| crystal | space group | system | theory | remark | result |
|---|---|---|---|---|---|
| Li2PtH6 | Fm-3m | - | HSE06 | - | calculated E_gap 3.9 eV |
| Ba6Os2N6O | R-3 | neutral H at an interstitial site (H_i), supercell size: 30 atoms | PBEsol | - | maximum atomic displacement in the host lattice 0.036 Å |
| bismuth niobate | C2/c | (010) slab, film 11.2 angstroms in thickness | HISS+SOC | doubtful: it includes the strain energy of another functional's geometry | surface energy γ 0.8 J m-2 |
| barium nickelate | P63mc | vanadium substitutional on Ni, substitution level 1/6 | PBEsol+SOC | - | total spin magnetic moment of the cell 1 μ_B; largest on-site spin moment 0.553 μ_B; maximum absolute local orbital moment 0.030 μ_B |
| SrRh4Ga6 | P-6m2 | - | PBEsol | - | N(E) within ~0.4 eV of EF 0.428 states/eV per atom |
| PdAu2Sn4 | C2/m | (010) slab, film 10.4 angstroms in thickness | HSE12s | - | work function 4.5 eV |
| silver thioarsenate | Pmn21 | Nb substitutional on Ag (Nb_Ag) (site 2 of 2), substitution level 1/12 | PET-OMAD-S (machine-learned potential) | - | energy of substitution -1.7 eV |
| Y3Ru2Al9 | Immm | - | r2SCAN | - | N(E) within ~0.4 eV of EF 0.381 states/eV per atom |